DFT results

formula, symmetry, method, remark, energy of mixing from KInGe2O6 and KInSi2O6 in the C2/c structure [meV/atom]
KInSiGeO₆, C2, PBEsol+D3, doubtful: it includes the strain energy of another functional's geometry, 5.751